crystal & system & method & remark & result \\
\hline
aqueous oxidation of the Si-Si bond of SiH2(OH)-SiH2PH2 (a cluster model of phosphorus-doped silicon) by H2O2 & 3 additional explicit water molecules, 1 M etchant, stepwise oxidation & LC-ωPBE-D3(BJ)/SMD//B3LYP-D4 & this method missed its lab check; in ωB97M-V/SMD it lies below a neighboring minimum, so is no barrier from that side & activation free energy ΔG‡ from the isolated reactants to TS1 at 25 °C (H transfer with formation of the Si-O bond) 76.2 kJ/mol \\
hydrolysis of SiF3–OSiH3 (a cluster mimicking SiO2) at the Si–O bond promoted by NH3(aq) & extra explicit waters: 3, etchant: 1 M, mechanism: associative & r²SCAN-D4/SMD//B3LYP-D4 & this method missed its lab check; no saddle was found, so a constrained structure stands in for it; in ωB97M-V/SMD it lies below a neighboring minimum, so is no barrier from that side & Gibbs free energy of the first transition state (Si-O bond formation) relative to the separated reactants at 25 °C 25.9 kJ/mol \\